Calculated properties

Compound & Space group & Method & Remark & Result \\
\hline
orthorhombic YMo₂N₃ & Cmcm, No. 63 & r2SCAN & - & ΔHf -0.7 eV/atom \\
rhombohedral Sc₄B & R3̄m, No. 166 & r2SCAN & the magnetic order is undecided & maximum local moment m_max 0.45 μB; spontaneous magnetization 0.23 T; abs(P(EF)) 0.00 %; FM stabilisation energy against the most favourable competing order 1 meV per magnetic atom \\
β1-NiZn & - & r2SCAN+rVV10 & - & mass density 9.02 g/cm3; atomisation energy per atom 3.56 eV/atom; DOS at the Fermi level 0.27 per eV per atom \\
cubic Sr₂HgPb & Fm3̄m, No. 225 & r2SCAN+rVV10 & - & mass density 7.46 g/cm3; atomisation energy per atom 2.66 eV/atom \\
rhombohedral MgCoCuZn₂As₃ & R3̄m, No. 166 & r2SCAN+rVV10 & - & atomic volume 17 A^3/atom \\
triclinic Ni₂ScNbO₆ & P1̄, No. 2 & r2SCAN+U & - & atomic volume 11 A^3/atom \\
Ba2GaSe3 & C2/m & r2SCAN & - & atomic volume 35 A^3/atom \\
triclinic ordered MgSe₀.₆S₀.₄ & P1̄, No. 2 & r2SCAN+rVV10 & - & ΔHf -1.6 eV/atom \\